Simulation summary

Q: What does transition-state theory on rev-vdW-DF2//r2SCAN+rVV10 give for TiBr4 adsorbed on a-SiO₂ with a surface OH coverage of 4.1 per nm² (A = 1.45 nm², P = 10 Pa) (remark: not checked against measurements; one patch of a glass that a learned potential made; the reference surface relaxed to a lower form; the slab has a lower form)?
A: The log10 θ_eq of the intact molecule at 250 °C, neglecting reactions is -8.6.